Calculated properties

Compound & Symmetry & Functional & Remark & Energy relative to the C2/m (form 1) structure [meV/atom] \\
\hline
AuSe & P63/mmc & PBE & doubtful: it includes the strain energy of another functional's geometry & 222.6 \\